DFT results

Calculations on TaNi5Zn2 (I4/mmm) with r2SCAN yield an imaginary part of the interband dielectric function at 3 eV of 18 and an imaginary part of the interband dielectric function at 5 eV of 8.0. With r2SCAN+rVV10, we obtain for Rb$_{2}$KSn$_{2}$Cl$_{7}$ (C2/m) an energy separation ΔE to the next valence band of 0.51 eV. Calculations on Gd(SeO$_{3}$)Br (Pnma) with r2SCAN yield a highest spin moment in any atom-centred sphere of 6.85 Bohr magnetons, a splitting between spin-up and spin-down bands averaged over the top 1 eV of filled states of 0.008 eV, a splitting between spin-up and spin-down bands averaged over the bottom 1 eV of empty states of 0.005 eV and a min E(other magnetic orders) − min E(altermagnetic orders) of 0.0 meV per magnetic atom. With r2SCAN, we obtain for La$_{3}$Fe (Pnma) a shortest La–Fe distance of 2.36 Å. Calculations on TiPdAuGa (F$\bar{4}$3m) with r2SCAN yield a Fermi-level DOS including spin-orbit effects of 0.53 per eV per atom. Calculations on La$_{2}$Au$_{7}$Al$_{3}$ (P2/m) with r2SCAN yield an aluminum 3p occupation number per atom of 2.5 and an Al 3p-band center vs. E$_{F}$ (occupied states) of -3.63 eV. Calculations on LaAg3Au (P21/m) with r2SCAN yield an average volume per atom of 21.5 Å³/atom. With HSE06, we obtain for BaRh2O6 (P-31m) a computed band-gap energy of 1.43 eV. With r2SCAN, we obtain for MnCo$_{2}$NiN (P4/mmm) a 400–700 nm absorption cross section per volume of a sphere in water in the small-particle limit of 15 μm²/μm³ and a 700–1350 nm absorption cross section per volume of a sphere in water in the small-particle limit of 5.5 μm²/μm³. Calculations on RbYPuCl$_{6}$ (P$\bar{3}$1c) with r2SCAN+rVV10 yield an electron effective mass of 8.60 m_0. With r2SCAN, we obtain for CaPdAl (Pnma) a L* value of 81, an a* value of 4, a b* of -1 and a CIELAB chroma of 5. With r2SCAN, we obtain for SrCa$_{2}$GeO (P4/mmm) a K/μ of 1.21, a longitudinal wave speed c$_{L}$ of 5.74 km/s, a speed of sound (transverse waves) of 3.60 km/s, a mean sound velocity v$_{m}$ of 3.97 km/s, a Debye temperature T$_{D}$ of 418 K and a theoretical minimum κ$_{L}$ of 0.90 W/(m K).